InCu7O4 (space group #12) by MACE-MPA-0 (machine-learned potential) => atomic volume 14 Å3/atom
CdHgS2 (space group #156), uniaxial strain ε = -1% along [0001] by GGA-PBE => theoretical energy band gap 0.4 eV
NbTi2MoN4 (space group P4/mmm), at 8 GPa by GGA-PBE => theoretical energy band gap 0.0 eV
Nb4VCr2N7 (space group #12) by GGA-PBEsol (remark: doubtful) => DOS within ~0.4 eV of E_F 0.508 states/eV per atom, spin polarization near the Fermi level -3.15 %, highest spin moment of any atom 1.773 μ_B